DFT results

According to PET-OMAD-S (machine-learned potential), ScZrSnC [No. 187] has an elastic constant C44 of 63.67 GPa, a Poisson's ratio (Hill average) of 0.235, a longitudinal speed of sound in a polycrystal of 5.547 km/s, a transverse speed of sound in a polycrystal of 3.266 km/s and an elastic Debye temperature of 413.7 K. According to DFT (PBEsol), the (101) facet of Sr2BiF2 [No. 139] (3.9 Å slab) has a surface energy of 0.58 J/m².